Calculated properties

thermal atomic layer deposition of iridium on Ir(100) from iridium acetylacetonate (Ir(acac)3) and O2, doses: 10 Pa for 2 s then 100 Pa for 10 s, with 5 s purges, acac: acetylacetonate by a mean-field microkinetic model on r2SCAN+rVV10//rev-vdW-DF2 (worse than guessing on published processes) (remark: this model missed its lab check; the model has no sink for the precursor's carbon, so any that stays limits growth; saturation is unsure, as dense layers rebuild the surface; self-limited growth) -> net GPC (Ir, 200 °C) 1.0 atoms/nm², net GPC (Ir, 300 °C) 0.86 atoms/nm², net GPC (Ir, 400 °C) 0.82 atoms/nm²
thermal ALD of IrAl on Al/Ir-terminated IrAl(110) from IrCp(CO)2, then AlH3(N(CH3)3), doses: 10 Pa for 2 s then 100 Pa for 10 s, with 5 s purges by a mean-field microkinetic model on r2SCAN+rVV10//rev-vdW-DF2 (worse than guessing on published processes) (remark: this model missed its lab check; the model has no sink for the precursor's carbon, so any that stays limits growth; the cycles deposit an excess of the co-reactant's metal, with solid C favoured; the co-reactant alone keeps depositing its own metal) -> net GPC (Ir, 300 °C) 0.017 atoms/nm²